Q: What does DD-r2SCAN give for a Si monovacancy neighboring substitutional Ga on the Si site (V_Si–Ga_Si) in zinc-blende SiGe (alloy with ordered site occupancy, spin-only moment 0 μ_B at charge state -1, 1 μ_B at charge state -2) (remark: the same atoms are lower as another defect; the spin is unsure; the pair isn't bound at some charges; such barriers missed their lab check, and real ones can be far lower)?
A: The non-radiative electron-capture barrier by Marcus theory, starting from charge state -1 is 0.34 eV and the Marcus barrier for valence-band hole capture by the -2 charge state is 0.79 eV.

Q: What does DFT-r2SCAN give for Si at the Σ5 (001) twist grain boundary in bcc Mo (most stable site, one solute atom per 0.99 nm²)?
A: The shortest Si-Mo distance from the solute is 2.53 Å, the Bader partial charge of the Si impurity atom is -0.60 e and the volume of the Voronoi polyhedron around the Si solute is 14.8 Å³.

Q: What does DFT-PBEsol give for rutile TiO2 with 1 Hf for Ti in 8 formula units ((110) film at +2% biaxial strain, space group Cm, the ideal rutile cell's axes a ≤ b, single domain at 0 K and fixed strain) (remark: the same calculation in r2SCAN+rVV10 missed its lab check; functionals disagree on whether it's polar; for one orientation of the dopants; the cell is polar, so this may be a frozen ferroelectric's response; undoped rutile TiO2 comes out much too soft)?
A: The directionally averaged static relative permittivity ε_r is 159, the out-of-plane ε(0) is 95.9, the static k-value in the a direction is 102, the static dielectric constant along b is 102 and the static k value in the c direction is 274.

Q: What does HSE06-D3(BJ)//r2SCAN+rVV10 give for 1-octanethiol adsorbed on amorphous SiO2 surface with an OH density of 4.1 nm⁻² (2.90 nm² periodic slab model) (remark: not checked against measurements; one patch of a glass that a learned potential made; the slab has a lower form)?
A: The molecular E_ads, negative for exothermic adsorption is -1.18 eV.

Q: What does scalar-relativistic r2SCAN give for an isolated neutral Sc–Mn atom pair (lowest unrestricted SCF solution located)?
A: The number of excess majority-spin electrons at a distance of 1.1 Å is 0.00, the number of excess majority-spin electrons at a distance of 1.2 Å is 0.00, the number of excess majority-spin electrons at a distance of 1.3 Å is 2, the number of excess majority-spin electrons at a distance of 1.4 Å is 2, the number of excess majority-spin electrons at a distance of 1.5 Å is 2 and the number of excess majority-spin electrons at a distance of 1.6 Å is 2.

Q: What does DFT-PBEsol give for a periodic (001) heterostructure of alternating SrTiO3 and BaTiO3 perovskite layers (1 and 3 cation planes in turn, stress-free, space group Cm, pseudocubic axes a ≤ b) (remark: not checked against measurements)?
A: The a is 3.964 Å, the unit-cell edge length b is 3.964 Å, the lattice parameter c is 3.968 Å, the volume per f.u. is 62.36 Å³, the mean interoctahedral B–X–B bond angle is 173.0 degrees and the maximum absolute deviation of the lattice angles α, β, γ from 90° is 0.1 degrees.

Task: estimate the r2SCAN on r2SCAN+rVV10 geometries result for a surface O atom (bonded to 3 Hf, and to Zr of the adsorbate; 0.4 Å below the adsorbate-free surface's top heavy atom) beside intact adsorbed ZrCl4 on clean m-HfO2(-111) (at a coverage of 0.76/nm²) (remark: partly dissociated, with a bond stretched by over 18%).
Answer: Bader charge on O in the ground state -1.33 e and Bader charge on O in the core-hole state, including the charge of the hole -0.83 e

Task: estimate the HSE06//r2SCAN+rVV10 result for AlN(10-10) from a bare start, with 1.1 N per nm² substituted, each by 3 Br (in-plane supercell area: 0.93 nm2).
Answer: valence band maximum of the slab's upper half relative to vacuum -7.12 eV and conduction band minimum of the slab's upper half relative to vacuum -2.94 eV